{"formula": "monoclinic Rb2Li4Ac2BiSb3", "sg": "Cm", "xc": "DFT (PBEsol)", "volume [Å³/atom]": 31}
{"formula": "tetragonal MnAl3", "sg": "P4_2/mnm", "case": "(100)-oriented surface, 9.3 Å thick", "xc": "r²SCAN+rVV10", "net moment [μB/atom]": 0.5}
{"formula": "rhombohedral bismuth(III) selenide", "case": "Bi-site Pt (PtBi), 1 of 14 replaced", "xc": "hybrid DFT (HSE06)", "remark": "doubtful: it includes the strain energy of another functional's geometry", "substitution energy [eV]": 1.4}
{"formula": "rhombohedral Mn3Fe2Co2", "sg": "R3m", "xc": "HSE12", "theoretical band gap [eV]": 0.0}
{"formula": "monoclinic BaTa2S6", "sg": "C2/m", "xc": "hybrid DFT (HSE06)", "mean distance from S to its nearest neighbour [Å]": 2.334}
{"formula": "NdAuSb2", "sg": "P4/nmm", "case": "(100) surface, 6.6 Å film", "xc": "DFT (PBEsol)", "mean distance to the nearest neighbour [Å]": 2.924, "distance between the film's outermost nuclei [Å]": 5.098, "shortest distance between two atoms [Å]": 2.708}
{"formula": "silver(II,III) oxide (Ag3O4)", "case": "(010) thin film, ca. 9 Å thick, outermost oxygen exchanged for sulfur", "xc": "DFT (PBEsol)", "work function [eV]": 5.7}
{"formula": "orthorhombic BaCo2S3", "sg": "Cmcm", "case": "S-site As (AsS) (4-fold site), 1 of 12 replaced", "xc": "r²SCAN+rVV10", "density of states within about 0.4 eV of the Fermi level [states/eV per atom]": 0.547, "spin polarisation near the Fermi level [%]": -14.62, "net spin moment of the cell [μB]": 12.84, "largest spin moment on one atom [μB]": 1.405}